Within HSE06, BaAgAl in P4/nmm, #129 is found to have an average volume per atom of 30.3 Å3/atom.
Within CAM-B3LYP, anatase-type ZrO2 in I41/amd (+2.4% biaxial strain in the (110) plane) is found to have a calculated band gap of 8.78 eV. Experiment gives unstrained ZrO2 (phase not stated) a band gap of 5.8 eV.
Ta$_2$WSi$_6$ in C222, #21 was studied in PBEsol, where its electronic density of states near the Fermi level (within about 0.2 eV) equals 0.306 states/eV per atom, its G$_H$ equals 154.4 GPa, its modulus of elasticity (Hill average) equals 371.3 GPa, its Poisson's ratio (Voigt–Reuss–Hill average) equals 0.203, its longitudinal wave velocity of the polycrystalline aggregate equals 6.621 km/s and its transverse sound velocity v$_t$ of the polycrystalline aggregate equals 4.044 km/s.
Within PBEsol, GaAl$_2$N$_2$Sb in P2$_1$, #4 is found to have a calculated band gap of 0.47 eV.
KIrS$_2$ in P$\bar{3}$m1, #164 was studied in r2SCAN, where its hole effective mass (harmonic mean over directions) equals 0.955 m_0.
Mg$_2$Pt in I4/mcm, #140 (lattice parameters set to Mg$_2$Ni values) was studied in r2SCAN, where its resistivity ρ at 300 K equals 9.2 μΩ cm.
La$_2$PtAgZn$_4$ in Amm2, #38 was studied in PBEsol (remark: without LO-TO splitting), where its highest-frequency Γ mode without LO–TO splitting equals 192 1/cm.
Within r2SCAN, Ti2Ni2Si in Immm is found to have an average volume per atom of 13.4 Å3/atom.